Simulation summary

According to a mean-field microkinetic model on optB88-vdW//rev-vdW-DF2 (worse than guessing on published processes), thermal ALD of Cu on Cu(111) using Cu(acac)2 and Si₂H₆ (doses: 10 Pa for 2 s then 100 Pa for 10 s, with 5 s purges, acac: acetylacetonate) (remark: this model missed its lab check; the precursor already loosens a ligand as it lands; the model has no sink for the precursor's carbon, so any that stays limits growth; no growth of Cu, with solid SiO2 favoured; that may be false, as this functional puts deposition too far uphill) has a net growth per cycle of copper at a deposition temperature of 100 °C of 0.00 atoms/nm², a net growth per cycle of copper at a deposition temperature of 200 °C of 0.00 atoms/nm², a net growth per cycle of copper at a deposition temperature of 300 °C of 0.00 atoms/nm² and a net growth per cycle of copper at a deposition temperature of 400 °C of 0.00 atoms/nm².